DFT results

- CH3C(O)CC(CH2)O on Ir(211): rev-vdW-DF2 q_Bader(ads) -0.70 e, work function change upon adsorption at one adsorbate per 1.09 nm² -0.71 eV, highest harmonic vibrational frequency of the adsorbate 3056 cm-1
- porous OSG (SiCOH) with CH3/Si = 2/3 (Si27C18O45H54 cell), reaction Si-CH3 + H2 → Si-H + CH4 of one molecule with one Si-CH3 bond, one bond selected for low E_product, r = 1.83 Å, θ(Si–C–X) = 110°/110°/111°, nearest neighbors of attacked Si: 3 O and 1 C, of leaving C: 3 H and 1 Si: PBE0-D3(BJ) on r2SCAN+rVV10 geometries (remark: not checked against measurements; the glass is a bond-switching model) initial-state energy (molecule next to the bond) referenced to the free gas and the bare glass 0.27 eV
- gas-phase reaction [Sc(NH2)3]2 → 2 Sc(NH2)3: ωB97M(2)//PBE0-D3(BJ) (remark: not checked against measurements) ΔH_298K of dissociation 261.3 kJ mol⁻¹
- MoH2Cp2 adsorbed on Mo(110) precovered with 4.6 NH per nm², simulation cell of 1.75 nm² in the surface plane: rev-vdW-DF2 shortest bond between an Mo atom of the adsorbate and an Mo atom of the surface 2.70 angstrom, shortest C-Mo distance (adsorbate C, surface Mo) 2.17 angstrom, shortest H-Mo distance (adsorbate H, surface Mo) 1.92 angstrom, d_max(C-C) within the adsorbate 1.50 angstrom, maximum Mo-C bond length within the adsorbate 2.42 angstrom, maximum Mo-H bond length within the adsorbate 2.12 angstrom
- silicon dangling bond with two Si neighbors and one O neighbor, near the interface of a HfO2/SiO2 bilayer on Si(001), 0.5 Å into the Si from interface 4, the lower (001) face of Si against SiO2, total charge 0, reaction: Si-H + H2S → Si-SH + H2: RPBE (remark: one path at one site in one model; not checked against measurements) IS energy vs. isolated neutral passivated site + H2S(g) 0.37 eV, saddle-point energy measured from the neutral passivated site and a gas-phase H2S molecule at infinite separation 1.86 eV
- amorphous In-Ga-Zn oxide (In:Ga:Zn = 1:1:4), Zn atom (bonded to 4 O; to 5 O without the defect; 2.37 Å from the defect) at an O vacancy holding one H (charge -1; as H on metal; the missing O was bonded to 1 In, 1 Ga and 2 Zn; nearest metals Zn at 1.6 Å, In at 1.6 Å, Zn at 2.1 Å, Zn at 2.4 Å and Ga at 2.9 Å): DFT (r2SCAN) (remark: such values missed their lab check; a learned potential made the glass; it may ionize in a larger cell; metals trap two of the electrons, and in HSE06 such forms are almost never as stable as charge +1) C_Q (e²qQ/h) of ⁶⁷Zn 20.3 MHz, η (EFG) 0.58
- amorphous indium gallium zinc oxide with an atomic ratio of In:Ga:Zn = 1:1:2, In atom (neighbours O at 2.07, 2.14, 2.18, 2.22, 2.31 and 2.32 Å; nearest metal Zn at 2.99 Å; 4.77 Å from the defect) at an O vacancy holding one H (charge 0; as H on metal; the missing O was bonded to 2 In and 2 Zn; nearest metals In at 1.9 Å, Zn at 2.0 Å, Zn at 2.2 Å, In at 2.7 Å and Zn at 3.5 Å): DFT (r2SCAN) (remark: a learned potential made the glass; this form is never the stable one in HSE06) l = 0 component of the spin population in the atom's PAW augmentation sphere 0.002 electrons, l = 1 projected spin population in the atom's PAW augmentation sphere 0.000 electrons, spin-up minus spin-down d occupation in the atom's PAW sphere 0.000 electrons
- Ti segregated at the Σ7 (21-30)[0001] symmetric tilt grain boundary in hcp Ru, 1 solute atom per 0.61 nm²: DFT (r2SCAN) (remark: only its sign was checked against measurements; the host has moments that may be an artifact) change in Griffith work of interfacial separation per solute atom (Rice-Wang, negative if embrittling), solute at the energetically preferred site on either fracture surface 0.05 eV, areal change in separation energy caused by the solute, for the most favorable site on either fracture surface 0.01 J/m²
- Hf2=O• dangling bond near the a-HfO2/1L WSe2 interface, 1.2 Å deep in a-HfO2, measured from interface 2: HISS (remark: one site in one model; a metastable level in HSE06; the same calculation in HSE06 missed its lab check) ε(+1/0) − E_VBM (monolayer WSe2) 0.03 eV
- hydroxylated m-HfO2(-111) (2.3 terminal OH and 2.3 μ-OH per nm²), band of the antisymmetric Hf-O stretch of O bonded to two Hf (mixed with the antisymmetric Hf-O stretch of O bonded to three Hf; one mode per cell) at the reacting site after the step (O)2HfCl2* + H2O → (O)2HfCl(OH)* + HCl (earlier: HfCl4 binds at O-H and loses Cl as HCl, then the grafted group loses Cl as HCl to another O-H), lateral cell size 1.3 nm²: r2SCAN+rVV10 (remark: the product may have lower forms) average interatomic distance in the bonds that stretch 1.899 angstrom, bond-projected interatomic force constant in Cartesian coordinates 24.9 eV/Å², weight of the assigned motion in the band 64 %
- amorphous In-Ga-Zn oxide (In:Ga:Zn = 10:1:1), In atom (bonded to 5 O; to 4 O without the defect; 3.21 Å from the defect) at an O vacancy holding one H (charge +1; as H on metal; the missing O was bonded to 3 In; nearest metals In at 1.8 Å, In at 2.2 Å, In at 2.3 Å, In at 3.2 Å and In at 3.6 Å): DFT (r2SCAN) (remark: not checked against measurements; a learned potential made the glass; without the cell's charged background, about 0.2 eV higher per unit of positive charge; with the core hole its sign may differ) initial-state In 1s core-level binding energy shift relative to the In average in the defect-free film -0.17 eV, initial-state indium 1s core-electron binding energy minus that of the same atom without the defect -0.08 eV
- YIr4B4 (space group P42/n), relaxed using the r2SCAN functional: DFT (PBEsol) ballistic conductance per unit area across the (001) plane 0.371 ×10¹⁵ S/m², ballistic conductance per unit area across the (100) plane 0.189 ×10¹⁵ S/m², ballistic conductance per unit area across the (110) plane 0.193 ×10¹⁵ S/m², ballistic conductance per unit area across the (101) plane 0.345 ×10¹⁵ S/m², ballistic conductance per unit area across the (111) plane 0.324 ×10¹⁵ S/m²